Crystal & Space group & Theory & Result \\
\hline
LiNbAs₂O₆ & C2 & r²SCAN & r2SCAN gap without the coupling 3.60 eV \\
VWMo₂ & P4/mmm & r²SCAN & interband ε2 (3 eV) 20; interband ε2 (5 eV) 20 \\
Mg₂Rh₂Ge & Immm & r²SCAN & field gradient Vzz (Mg) -1.25 ×10²¹ V/m²; field gradient's asymmetry (Mg) 0.49; quadrupole coupling size (Mg) 6.00 MHz; highest NQR line (Mg) 1.73 MHz; field gradient Vzz (Rh) -12.2 ×10²¹ V/m²; field gradient's asymmetry (Rh) 0.13 \\
Cs₃AuCl & P2₁/m & r²SCAN+rVV10 & electrons outside the atoms per formula unit 0.12 \\
CaAg₂GeSe₄ & I222 & r²SCAN+rVV10 & electron effective mass 0.32 m_e \\
C₁₇H₁₃NO₃ & P1̄ & r²SCAN+rVV10 shifted to the HSE06 gap & refractive index at 589 nm (at 48° from c) 1.55; refractive index at 589 nm (at 35° from a) 2.07; refractive index at 589 nm (another way at 48° from c) 3.19 \\
FrAgMgS₂ & Cmme & r²SCAN+rVV10 & mean Bader basin volume (Fr) 40.4 Å³; mean Bader basin volume (Ag) 23.5 Å³; mean Bader basin volume (Mg) 6.1 Å³; mean Bader basin volume (S) 33.7 Å³ \\
Ag₅Al₂ & C2/c & r²SCAN & electrons per atom (filled shells, Ag 4d) 9.8; band centre from the Fermi level (filled shells, Ag 4d) -5.31 eV; electrons per atom (filled shells, Al 3p) 2.6; band centre from the Fermi level (filled shells, Al 3p) -3.63 eV \\